Compound & Space group & Case & measured & Functional & Result \\
\hline
Eu$_3$GaO & I4/mcm, No. 140 & - & - & r2SCAN meta-GGA & energy gain of the FM state over the most stable alternative spin configuration -17 meV per magnetic atom \\
Se$_5$S & P1, No. 1 & ($\bar{2}$11) facet & - & r2SCAN+rVV10 & surface energy 0.23 J m⁻² \\
C6MnW5 & P-62m, no. 189 & - & - & r2SCAN meta-GGA & shear modulus G 278 GPa; modulus of elasticity 664 GPa \\
BaHfS9Si3 & P-6c2, no. 188 & - & - & HSE06 hybrid DFT & computed band gap 2.54 eV \\
LaPrSn6 & Amm2 & - & - & r2SCAN meta-GGA & bulk modulus B$_0$ 57 GPa \\
NiInO$_3$ & Pnma, No. 62 & - & - & r2SCAN meta-GGA & total magnetic moment per atom 0.20 Bohr magnetons per atom \\
ZnAl$_2$S$_4$ & Fd$\bar{3}$m, No. 227 & - & density = 3.25 g/cm³ (spinel, experimental density) & r2SCAN meta-GGA & mass per unit volume 3.28 g/cc; energy relative to competing phases -27 meV/atom; cohesive energy (E$_{coh}$) 4.12 eV per atom \\
Ca$_3$La$_2$Co$_6$ & R$\bar{3}$m, No. 166 & - & - & DFT (PBEsol) & bulk modulus B$_0$ 54 GPa \\